[HSE06] U2(C2O4)F6·2H2O in C2/c: highest U on-site moment magnitude within atom-centered spheres = 1.71 Bohr magnetons
[r2SCAN] SrIrO4 in Pbcm, orthorhombic: average Sr Bader charge = 1.66 e, average Ir Bader charge = 2.24 e, average O Bader charge = -0.98 e
[r2SCAN] ScMoAl in Imma, orthorhombic: ε″ (interband, 3 eV) = 13, ε″ (interband, 5 eV) = 7.2
[r2SCAN] TiWMn2 in Fm-3m, cubic: N(EF) = 0.25 per eV per atom
[r2SCAN] Au3Ga in Imm2, orthorhombic: colour parameter L* = 86, redness (a*) = 1, CIELAB b* = 8, C* = 8
[r2SCAN] Mg2Rh4InSn in P4/mmm, tetragonal: bulk modulus B0 = 160 GPa
[r2SCAN] YTiCo2 in P4/mmm, tetragonal: N(EF) = 0.46 per eV per atom
[r2SCAN] SrLaNi10 in Pmmm, orthorhombic: ΔHf = -0.1 eV/atom
[r2SCAN+rVV10] K3Nd2TmSe6 in C2/m, monoclinic: electron effective mass along b = 0.48 m0, a-axis electron effective mass = 0.48 m0, electron effective mass perpendicular to the ab plane = 0.73 m0
[r2SCAN] Sc3Au2 in P4/mbm, tetragonal: optical absorption per unit volume of a small spherical particle in water between 400 and 700 nm = 25 μm²/μm³, optical absorption per unit volume of a small spherical particle in water between 700 and 1350 nm = 4.9 μm²/μm³
[r2SCAN] Zr2V3Ru in P6_3/mmc, hexagonal: ωp = 2.80 eV, Fermi-surface rms average of vF = 2.60 ×10⁵ m/s, figure of merit ρ0λ = 17.9 ×10⁻¹⁶ Ω m², lowest Drude plasma frequency = 2.67 eV, maximum plasma energy ħω_p = 2.86 eV, figure of merit ρλ along the optimal transport axis = 17.0 ×10⁻¹⁶ Ω m²
[r2SCAN] Rh4ZnB3 in Pmmm: N(EF) = 0.27 per eV per atom
[r2SCAN] UPd2Ga in Pnma: average U Bader charge = 1.53 e, average Pd Bader charge = -0.83 e, average Ga Bader charge = 0.13 e
[r2SCAN] Ca2Ni2Zn in Immm, orthorhombic: magnitude of the Ni quadrupole coupling constant = 16.4 MHz, highest ν_NQR(Ni) = 8.76 MHz, electric field gradient Vzz at Zn = 6.41 ×10²¹ V/m², EFG asymmetry parameter η at the Zn site = 0.85, magnitude of the Zn quadrupole coupling constant = 18.9 MHz, highest ν_NQR(Zn) = 5.12 MHz
[r2SCAN] Rb8ThMo6O24 in C2/c: shortest Mo–O bond length = 1.74 Å, shortest Th–O bond length = 2.32 Å, shortest Rb–O bond length = 2.75 Å
[r2SCAN] Ta5AlSi2 in I4/mcm, tetragonal: N(EF) = 0.20 per eV per atom
[r2SCAN] ScZrGa in P6_3/mmc, hexagonal: N(EF) = 0.45 per eV per atom
[HSE06] InRhIrO6 in P-31c, trigonal: calculated band gap Eg = 0.0 eV
[r2SCAN] TiCoRhAl in F-43m, cubic: shortest Co–Al bond length = 2.59 Å, shortest Ti–Co bond length = 2.59 Å, shortest Ti–Rh bond length = 2.59 Å
[r2SCAN] LaYMg6 in P-6m2, hexagonal: occupation n_5d per La atom = 3.4, band center ε_5d − EF of occupied La states = -1.09 eV, occupation n_4f per La atom = 0.1, band center ε_4f − EF of occupied La states = -0.67 eV, occupation n_4d per Y atom = 2.8, band center ε_4d − EF of occupied Y states = -0.97 eV
[r2SCAN] Zr4MnBi2 in I4/mcm, tetragonal: largest sphere-integrated spin magnetic moment = 2.65 Bohr magnetons
[r2SCAN] Ti3RhC in Cmcm, orthorhombic: ε″ (interband, 3 eV) = 17, ε″ (interband, 5 eV) = 9.6
[r2SCAN] Zr3NbSb in C2/m, monoclinic: ε″ (interband, 0.5 eV) = 52, ε″ (interband, 0.75 eV) = 48, ε″ (interband, 1 eV) = 43, ε″ (interband, 1.25 eV) = 34, ε″ (interband, 1.5 eV) = 36, ε″ (interband, 2 eV) = 26
[r2SCAN] Ni2Pt3 in P-1, triclinic: elastic stiffness C44 = 88.6 GPa, elastic stiffness C55 = 71.7 GPa, elastic stiffness C66 = 85.9 GPa, elastic stiffness C14 = -3.4 GPa, elastic stiffness C15 = -31.4 GPa, elastic stiffness C16 = 4.6 GPa